Simulation summary

Na3NO4 (sodium orthonitrate) in P21 by r2SCAN meta-GGA -> total magnetic moment per atom 0.00 μB/atom
V3SiN in Cmcm by r2SCAN meta-GGA -> total magnetic moment per atom 0.00 μB/atom
AcRhSi in P213 by r2SCAN meta-GGA -> total magnetic moment per atom 0.00 μB/atom
NaMgVO4 in Cmcm by r2SCAN meta-GGA -> total magnetic moment per atom 0.00 μB/atom
K2CuIrCl6 in R-3 by rev-vdW-DF2 -> total magnetic moment per atom 0.00 μB/atom
YNi3Ru3P4 in P-6m2 by r2SCAN meta-GGA -> total magnetic moment per atom 0.00 μB/atom
CdAl2Te4 in P-42m by HSE06+D3 -> total magnetic moment per atom 0.00 μB/atom
PbBr (lead monobromide) in I4/mmm by r2SCAN+rVV10 -> total magnetic moment per atom 0.00 μB/atom
Li2GeF6 (lithium hexafluorogermanate) in P42/mnm by r2SCAN meta-GGA -> total magnetic moment per atom 0.00 μB/atom
PtTl2 in Fm-3m by r2SCAN+rVV10 -> total magnetic moment per atom 0.00 μB/atom
Hf2Te in I4/mmm by r2SCAN+rVV10 -> total magnetic moment per atom 0.00 μB/atom
Cs3B2I9 in P-3m1 by r2SCAN+rVV10 (remark: the magnetic order is undecided) -> total magnetic moment per atom 0.05 μB/atom